* MnFePtNi intermetallic [Pmmm]: MACE-MPA-0 (machine-learned potential) Hill shear modulus 89.63 GPa, VRH Young's modulus 231.1 GPa, Hill-averaged Poisson ratio 0.289, longitudinal wave velocity of the polycrystalline aggregate 5.119 km s⁻¹, transverse sound velocity v_t of the polycrystalline aggregate 2.787 km s⁻¹, elastic-constant Debye temperature T_D 392.5 K
* PtZrS4, sheet, on the lattice of HfZrS4: DFT (PBEsol) CBM effective mass 0.50 m₀
* PtAu intermetallic [P4/mmm], under biaxial strain of +1% in the (110) plane: DFT (PBE) (remark: without LO-TO splitting) highest-frequency Γ mode without LO–TO splitting 160 1/cm
* TaW3S8 [Imm2]: DFT-LDA volume per atom 17 Å³ per atom
* CoFe intermetallic [R-3m]: WC magnetization M 2.0 Bohr magnetons per atom [lab value: CoFe (phase not stated): saturation moment per atom = 2.4 μB (293 K)]
* PdNi intermetallic [P-3m1]: DFT (PBEsol) longitudinal wave velocity of the polycrystalline aggregate 5.157 km s⁻¹, transverse sound velocity v_t of the polycrystalline aggregate 2.354 km s⁻¹, elastic-constant Debye temperature T_D 338.3 K
* AlSbP2F2 [P2/m]: DFT (PBEsol) calculated density 3.678 g/cm^3, average nearest-neighbor distance ⟨d_NN⟩ 2.050 Å, cell parameter a 5.018 Å, unit-cell edge length b 4.116 Å, unit-cell parameter c 5.614 Å, ∠(a, c) of the conventional cell 104.5 deg
* ordered Sn0.125Si0.375Ge0.5 [Pmm2], under biaxial strain of -1% in the (001) plane: DFT (PBE) minimum optical phonon frequency ω_min at the Γ point (imaginary modes negative) 57.14 1/cm
* Ga2Al3P4As [R3m]: r2SCAN meta-GGA enthalpy of formation -0.6 eV/atom
* copper titanium oxide CuTiO2 [R-3m], +4.5% biaxial strain in (0001), no Poisson relaxation: DFT (PBEsol) average nearest-neighbor distance ⟨d_NN⟩ 1.936 Å, shortest center-to-vertex distance in the O coordination polyhedron 1.892 Å, longest O–neighbour distance in the first coordination sphere 2.067 Å
* ordered Ge0.1875Si0.8125 [Cm], under biaxial strain of +0.8% in the (001) plane: GLLB-SC CBM effective mass 0.28 m₀
* Ca2H2ClBr [P4mm]: optB88-vdW elastic stiffness coefficient c13 30.46 GPa, elastic stiffness coefficient c33 35.94 GPa, elastic stiffness coefficient c44 31.23 GPa
* WSiC2 [P6_3mc]: DFT (PBE) enthalpy of formation 0.3 eV/atom
* In2Al2As3Bi [R3m]: SevenNet-0 (machine-learned potential) (remark: without LO-TO splitting) highest-frequency Γ mode without LO–TO splitting 288 1/cm
* WPCl, two-dimensional (2D) nanosheet: HSE06 hybrid DFT calculated band gap E_g 1.6 eV
* rock-salt thallium monoiodide: r2SCAN meta-GGA reciprocal of the direction-averaged inverse hole effective mass 0.396 m₀